Computed values

With r2SCAN+D3(BJ), we obtain for Cu2Ga2MgSc(11-20) surface (P-3m1) (10.6 Å film) a surface energy per unit area of 1.77 J/m^2.
With PBEsol+DMFT, we obtain for InNi2PdSb(11-20) surface (P3m1) (4.2 Å film) a largest persistent d-electron local moment in the paramagnet of 0.146 μB, a max. d-shell μ_inst of 0.988 μB and a mass enhancement factor of 1.433.
Calculations on the (100) surface of Ba2Ca2SbBiS (I4mm) (10.4 Å film) with HSE06 yield an E_vac − E_VBM of 3.11 eV.
Calculations on LuNaO2(10-10) surface (R-3m) (5.7 Å film) with r2SCAN+rVV10 (remark: doubtful: the gap is so narrow that the bands may be crossed or inverted) yield a theoretical E_g^dir of 0.069 eV.
Calculations on a 2D sheet of ordered PtSe1.5Te0.5 (C2/m) (1 layer) with r2SCAN yield an electron affinity (EA) of 4.32 eV.
Calculations on a neutral Al-on-Mn antisite (site 2 of 2) in Mn4CuAl5 (P4/mmm) (40-atom cell) with N12 yield a DOS near E_F (about ±0.4 eV) of 0.570 states/eV per atom, a DOS spin polarization near E_F of -27.30 %, a net spin magnetic moment per cell of 32.7 μB and a maximum atom-resolved spin moment of 2.325 μB.
Calculations on BaPdMnGa (Cm) with PBEsol yield a theoretical E_g of 0.00 eV.
Calculations on TiSnS4 (C2/m) with r2SCAN+D3(BJ) yield an a of 13.08 angstrom, a lattice parameter b of 3.532 angstrom, a lattice parameter c of 6.229 angstrom, a mass per unit volume of 3.834 g/cm3, a ⟨d_NN⟩ of 2.470 angstrom and a mean Sn–neighbor distance (6 nearest neighbors) of 2.545 angstrom.
Calculations on the point defect W_Sc (next to 4 Ga, 3 Pd and 1 Rh) in Ga2PdRhSc4 (R-3m) (1 in 16) with HSE06 yield a DOS near E_F (about ±0.4 eV) of 0.411 states/eV per atom.
Calculations on the point defect Va_Al× (next to 10 Al) in Al11LaPd (P-1) (26-atom cell, from the pure elements) with PBEsol yield a ΔE_f of 0.34 eV.
Calculations on the point defect Ag_Ti in NiAs-type titanium monoselenide (1 in 18) with mBEEF yield a DOS near E_F (about ±0.4 eV) of 0.730 states/eV per atom.
Calculations on the point defect Al_Cd (site 1 of 3) in Cd3Hg3MgS7 (P1) (1 in 6) with SevenNet-l3i5 (machine-learned potential) yield an energy of substitution of -0.97 eV.